Computed values

| Formula | Space group | System | Method | Remark | Result | observed |
|---|---|---|---|---|---|---|
| Hf1 O4 Ti1 | I4_1/amd | (1 0 0) surface | r²SCAN | perhaps lowered by a distortion | surface energy per unit area 0.80 J/m^2 | - |
| O1 Sc2 Si1 Sn1 Y2 | C2/m | - | r²SCAN | - | modulus of rigidity (G) 57 GPa; Young's modulus of elasticity 141 GPa | - |
| SrLaNiO4 | Cmcm | (010) surface | r²SCAN | on (010), O next to La, H to O | energy of dissociatively adsorbed H2O with adjacent fragments, using the r²SCAN functional -1.42 eV | - |
| Ga3AsS3 | Pc | - | r²SCAN+rVV10 | - | bulk modulus 49 GPa | - |
| Al1 Ga1 Te2 | Cmc2_1 | - | r²SCAN+rVV10 | - | cell volume per atom 31.1 Å^3/atom | - |
| Si4Te5Se3 | I-4 | - | r²SCAN | - | modulus of rigidity (G) 2 GPa; Young's modulus of elasticity 5 GPa | - |
| Ge3 W5 | I4/mcm | - | r²SCAN | - | enthalpy of formation 0.23 eV atom⁻¹ | - |
| Zn2SiO4 | I-42d | - | G0W0@r²SCAN | - | calculated G0W0 band gap 5.73 eV | Zn2SiO4 (willemite, R-3): band gap 5.4 eV |
| CuBe3AlO5 | R3m | - | DD-r²SCANH with spin-orbit coupling | - | E_g^dir − E_g (DD-r2SCANH) 0.05 eV | - |
| W17InAs2 | P4/mmm | - | r²SCAN | - | ρ 16.48 g/cc; formation energy ΔE_cp relative to the most competing phases 72 meV/atom; crystal binding energy relative to isolated atoms 7.16 eV atom⁻¹; DOS at the Fermi level 0.46 per eV per atom | - |
| HfSi | Cmcm | face: (0 1 0), rich: Hf | r²SCAN | - | surface energy of the most stable (010) termination in the Hf-rich limit 1.83 J/m^2; WF of the (010) termination with the lowest surface energy at the Hf-rich chemical potential limit 4.51 eV | - |
| Al4 Ni13 Pd2 Ta1 | P4/mmm | neutral vacant aluminum site (Vac_Al), Al-rich conditions | r²SCAN | - | ΔE_f 3.25 eV | - |
| Mo1 O6 Sc2 | P321 | - | r²SCAN | - | bulk modulus 168 GPa | - |
| Au1 F6 K1 | R-3 | - | r²SCAN+rVV10 | - | modulus of rigidity (G) 15 GPa; Young's modulus of elasticity 38 GPa | - |
| Mn23B6 | Fm-3m | - | r²SCAN | - | ρ 6.76 g/cc; formation energy ΔE_cp relative to the most competing phases 41 meV/atom; crystal binding energy relative to isolated atoms 3.99 eV atom⁻¹; DOS at the Fermi level 0.57 per eV per atom | - |
| C26 Sc6 Ti20 W1 | Imm2 | - | r²SCAN | - | bulk modulus 233 GPa | - |
| C5 Ca2 Mn2 N10 Zn1 | C2/m | - | r²SCANh | - | cell volume per atom 12.4 Å^3/atom | - |
| C3 Mn1 O6 Ti6 | P-31m | - | r²SCAN | - | bulk modulus 146 GPa | - |
| As1 In4 P2 Sb1 | I-4 | - | HSE | - | calculated smallest valence-to-conduction band separation at the same k-point 0.75 eV; calculated band gap with SOC 0.64 eV | - |
| Al5 Mg1 Mn8 S1 | I4/mmm | - | r²SCAN | - | modulus of rigidity (G) 59 GPa; Young's modulus of elasticity 144 GPa | - |
| PbSnP4N8 | Pc | (011) surface | r²SCAN+rVV10 | may be polar | surface energy per unit area 1.33 J/m^2 | - |
| CoNi9 | Cmc21 | (010) surface | r²SCAN | on the CoNi side of (010), next to Co and Ni | energy barrier for dissociating gaseous H2O on the surface (r²SCAN) 0.19 eV; ΔE‡_diss(H2O*, r²SCAN) 0.72 eV; E_TS for H2O dissociation in r2SCAN 0.19 eV; energy of dissociatively adsorbed H2O with adjacent fragments, using the r²SCAN functional -1.03 eV | - |
| S26 V13 W1 | P-3 | - | r²SCAN | - | ρ 3.85 g/cc; formation energy ΔE_cp relative to the most competing phases 60 meV/atom; crystal binding energy relative to isolated atoms 4.67 eV atom⁻¹; DOS at the Fermi level 0.30 per eV per atom | - |
| beta-GaS | - | - | r²SCAN+rVV10 | - | ρ 3.93 g/cc; formation energy ΔE_cp relative to the most competing phases -91 meV/atom; crystal binding energy relative to isolated atoms 3.83 eV atom⁻¹ | density 3.86 g/cm³ (298 K) |
| N8 Ti7 | P-3m1 | - | r²SCAN | - | enthalpy of formation -1.68 eV atom⁻¹ | - |
| Nb3 O9 Sm1 | Pna2_1 | - | HSE | 4f levels left out | calculated band-gap energy 3.62 eV | - |
| Ba2 In1 O5 Tl1 | Ima2 | - | HSE | - | calculated smallest valence-to-conduction band separation at the same k-point 1.42 eV | - |
| Ba3Sn2Te6 | R-3c | (01-15) surface | r²SCAN | perhaps lowered by a distortion | surface energy per unit area 0.27 J/m^2 | - |
| Cu2 Nb1 Rb1 S2 Se2 | Ama2 | - | r²SCAN+rVV10 | - | magnetic moment 0.00 μ_B/atom | - |
| Ho6Ni13Ga3C | R-3m | no spin | r²SCAN | - | ρ 9.84 g/cc; DOS at the Fermi level 0.701 per eV per atom | - |
| Be1 O4 Sr3 | Pnma | (0 0 1) surface | r²SCAN+rVV10 | - | surface energy per unit area 0.65 J/m^2 | - |
| I1 P7 Sr2 | P2_13 | hydrogen in an interstitial position (H_i) | the study of a defect (r²SCAN, against HSE06's band edges) | - | E_f(defect) at E_F = (E_V + E_C)/2 for the most favorable chemical potentials 1.43 eV; defect formation energy of interstitial hydrogen in the +1 charge state for E_F at the top of the valence band 0.02 eV | - |